Computed values

1. HfTi3Si3Ge [Pm]: r2SCAN meta-GGA enthalpy of formation -0.76 eV atom⁻¹
2. cubic Laves phase NaPt2, sodium-site strontium, 1 in 8: DFT (PBEsol) (remark: doubtful: it includes the strain energy of another functional's geometry) substitution energy E_sub -2.19 eV
3. chromium boride CrB4 [Immm], (1 1 0) slab, 4.9 Å film: DFT (PBEsol) avg. NN distance r_NN 1.749 angstrom, slab thickness between the outermost nuclei 3.116 angstrom, minimum interatomic distance 1.644 angstrom
4. ZrMoTeO8 [P3m1], sheet, 2 layers: PBE+D3(BJ) (remark: doubtful) electron affinity (EA) 5.87 eV
5. BaSrTi2O6 [I4mm]: RPBE (remark: doubtful: the cell and its end members may not have kept one structure) energy of mixing ΔE_mix (reference states: BaTiO3 and SrTiO3, both in space group P4mm) 7.892 meV per atom
6. beryllium carbide Be2C [Fm-3m]: PBEsol+D3(BJ) calculated largest energy gap near the Fermi level 1.074 eV, calculated E_LUMO − E_HOMO 1.074 eV
7. hafnium niobium oxide HfNb3O8 [Pmmm]: r2SCAN meta-GGA (remark: doubtful: it includes the strain energy of another functional's geometry) enthalpy of formation -2.91 eV atom⁻¹
8. YScInN3, (110) film, about 10 Å thick: HSE06 hybrid DFT calculated energy band gap 1.61 eV
9. Li2AgCd [F-43m]: PBE+D3 electronic DOS in a window of about ±0.2 eV centered on the Fermi energy 0.358 states/eV per atom, ⟨v_F⟩ 9.435 10⁵ m/s
10. CdAl4 [R-3m], neutral Al vacancy (next to 9 Al and 3 Cd), 35-atom cell, Cd-rich: DFT (PBEsol) formation enthalpy 0.64 eV
11. SiO2, (010)-oriented slab, about 9 Å thick, with S for the outermost O: HSE06 hybrid DFT calculated smallest direct gap 2.222 eV
12. intermetallic Ag2Al5 [R-3m], aluminum-site cadmium (site 1 of 3), 5% Cd: r2SCAN meta-GGA (remark: doubtful) electronic DOS in a window of about ±0.4 eV centered on the Fermi energy 0.302 states/eV per atom
13. Y2Al4InGaN8 [C2/m]: DFT (PBEsol) enthalpy of formation -1.00 eV atom⁻¹
14. RuNiAgAl2 [I4mm], (110) surface, 6.3 Å film: PET-OMat-S (machine-learned potential) surface energy 1.64 J/m^2
15. SnPtS2Se2 [C2/m]: GLLB-SC m_e* 0.44 mₑ
16. wurtzite SiC: PBE0 calculated largest energy gap near the Fermi level 3.923 eV, calculated E_LUMO − E_HOMO 3.923 eV [expt.: band gap 3.2 eV (2H)]
17. zirconium niobium carbide Zr3NbC4 [R-3m], neutral zirconium monovacancy (site 2 of 2), 32-atom cell: DFT (PBE) average outward displacement of the defect's nearest neighbors 0.090 angstrom, largest displacement of a host atom 0.093 angstrom
18. lithium gallium telluride LiGaTe2 [R3m], (11-20) slab, 8.7 Å film: DFT (PBEsol) surface energy 0.20 J/m^2
19. scandium indium nitride ScInN2 [P3m1], (11-20) slab, 7.1 Å film: HSEsol electron affinity (EA) 3.00 eV
20. Ga3AlP3Sb [P3m1], gallium-site magnesium (site 1 of 3), 1 in 12: DFT (PBEsol) (remark: doubtful: the moment doesn't fit the electron count, so bands are partly filled on this k-mesh) net magnetic moment of the simulation cell (spin only) 0.553 μ_B, largest on-site spin moment 0.054 μ_B
21. Na6O2BrCl [Fm-3m]: DFT (PBEsol) hole effective mass (harmonic mean over directions) 1.480 mₑ, maximum phonon frequency at Γ (simulation cell) 390.1 cm⁻¹
22. intermetallic LaAu2, (110)-oriented slab, about 8 Å thick, with Pd for the outermost Au: DFT (PBEsol) avg. NN distance r_NN 2.752 angstrom, geometric thickness (center to center of the outermost atoms) 6.429 angstrom, minimum distance d_min from a substitution site to any atom in the rest of the slab 2.608 angstrom
23. CrSiTe3 [R-3], silicon-site aluminum, 1 in 6: rev-vdW-DF2 (remark: doubtful: the moment doesn't fit the electron count, so bands are partly filled on this k-mesh) calculated E_LUMO − E_HOMO 0.000 eV
24. lithium silicide Li15Si4 [I-43d], silicon-site arsenic, 1 in 8: WC (remark: doubtful: it includes the strain energy of another functional's geometry) substitution energy E_sub -2.01 eV
25. Cs2SnI6 double perovskite: DFT-LDA (remark: doubtful: it includes the strain energy of another functional's geometry) enthalpy of formation -1.22 eV atom⁻¹
26. (11-20)-oriented WC-type NbN surface [P-6m2], 4.4 Å film: r2SCAN+rVV10 E_vac − E_F 3.92 eV [expt.: NbN (phase not stated): work function 3.92 eV]
27. indium gallium aluminum oxide InGa2AlO6 [R3], neutral indium-on-gallium antisite (site 2 of 2), 40-atom cell, from the pure elements: DFT (PBE) (remark: doubtful: it includes the strain energy of another functional's geometry) formation enthalpy 1.74 eV
28. PbFCl-type GdOBr [P4/nmm], bromine-site selenium, 1 in 8: DFT (PBE) net magnetic moment of the simulation cell (spin only) 57 μ_B, largest on-site spin moment 6.775 μ_B
29. (1 1 0)-oriented half-Heusler NbCoSn surface, 10.4 Å film: DFT (PBEsol) avg. NN distance r_NN 2.471 angstrom, slab thickness between the outermost nuclei 8.726 angstrom, minimum interatomic distance 2.367 angstrom
30. Nb3WO8 [C2/m]: r2SCAN meta-GGA volume per atom 11.6 Å3/atom
31. GaAl2As2Sb [P3m1], (11-20) surface, 8.3 Å film: DFT-LDA electron affinity (EA) 4.38 eV
32. molybdenum sulfide MoS2, two-dimensional structure: HSE06 hybrid DFT electron affinity (EA) 4.02 eV